{"compound": "an adatom of B on free-standing monolayer 2H-MoSe2", "method": "HSE06", "remark": "the same atoms are lower as another defect; not checked against measurements", "binding energy of the free neutral atom to the sheet (positive if bound) [eV]": 2.59}